Simulation summary

Task: estimate the r2SCAN+rVV10 result for Ca2Ho3Se6 (space group C2/m) (remark: 4f moments left out).
Answer: net moment 0.00 μB per atom

Q: What does HSE06 give for La3Si6N11 (space group P4bm)?
A: The calculated band gap is 4.35 eV.

Task: estimate the PBEsol result for the (01-15) surface of Y2Zr2N3 (space group R-3m).
Answer: surface energy 1.28 J/m²

Task: estimate the HSE06 result for Cu2Ga2Te3Se (space group C2).
Answer: calculated least direct gap 1.30 eV, density 5.77 g/cm³ and energy above competing phases 12 meV/atom